{"compound": "CdAs4", "space_group": "No. 14", "method": "r2SCAN", "density of states within about 0.4 eV of the Fermi level [states/eV per atom]": 0.066}
{"compound": "Ti6Ni3AgAl2", "space_group": "No. 107", "method": "r²SCAN+rVV10", "density of states within about 0.4 eV of the Fermi level [states/eV per atom]": 1.056}
{"compound": "YPtPdIn", "space_group": "No. 216", "system": "(110) facet, thickness t = 4.7 Å", "method": "HSEsol", "density of states within about 0.2 eV of the Fermi level [states/eV per atom]": 0.370}
{"compound": "CoAg4Al3", "space_group": "No. 160", "method": "PBEsol+DMFT", "largest lasting moment of a d shell in the paramagnet [μB]": 0.367, "largest instantaneous moment of a d shell [μB]": 1.382}
{"compound": "Zr2Co3Si4", "space_group": "No. 64", "system": "(110) facet, thickness t = 4.8 Å", "method": "HSE06", "remark": "doubtful: it includes the strain energy of another functional's geometry", "surface energy [J/m²]": 2.41}
{"compound": "Ga4Al2PBi5", "space_group": "No. 146", "method": "r2SCAN", "volume [Å³ per atom]": 29.7}
{"compound": "Pt8SeS7", "space_group": "No. 1", "method": "SCAN", "remark": "doubtful: it includes the strain energy of another functional's geometry", "energy of formation [eV per atom]": -0.52}
{"compound": "Na2CrMoO4", "space_group": "No. 10", "method": "PBEsol+DMFT", "largest lasting moment of a d shell in the paramagnet [μB]": 2.886, "largest instantaneous moment of a d shell [μB]": 3.024}